Simulation summary

Compound, Space group, System, Theory, Result
Y3Pb2Ge3, Cmcm, -, r²SCAN+rVV10, density ρ 7.70 g/cm^3; decomposition energy ΔEd (compound minus competing phases) 59 meV atom⁻¹; atomization energy per atom 4.62 eV per atom; D(EF) 0.46 per eV per atom
ThVB4, "Cmmm, #65", -, "PBEsol, Reuss's bound at 300 K", "BR (300 K, PBEsol) 218 GPa"
RbKI3, "Cm, #8", -, r²SCAN+rVV10, width of the transparency window above the lowest plasmon 2.05 eV; width of the energy window where the principal components of Re ε differ in sign 2.75 eV; chroma C* 3; CIELAB L* 67; colour coordinate a* -1; CIELAB b* 3
ZnC4O4, "I-4, #82", "gap: HSE06, wavelength: 589, thickness: 500", "r²SCAN with independent particles and HSE06's gap, at long wavelengths", independent-particle refractive index in the long-wavelength limit 1.87; static birefringence Δn (IPA) 0.542
YAsTe, "P4/nmm, #129", -, r²SCAN+rVV10, ΔEf -1.3 eV per atom
CsPb7, "R-3m, #166", -, r2SCAN, mean atomic volume 37 A^3/atom
Cs2K8U5O20, "I4/m, #87", -, r²SCAN+rVV10, lowest optical phonon frequency -20 cm^-1; wavenumber of the highest vibrational mode at the Brillouin zone center with TO–LO splitting 803 cm^-1
Tl2Ag2SiS4, "Ibam, #72", -, r²SCAN+rVV10, orientation-averaged dn/dp 38.81 10⁻³ per GPa; maximum stress-optic coefficient 62.07 per TPa; largest longitudinal-mode acousto-optic figure of merit 81.26 10⁻¹⁵ s³/kg; largest Brillouin scattering figure of merit n⁷p²/ρv 1915 10⁻⁹ m² s/kg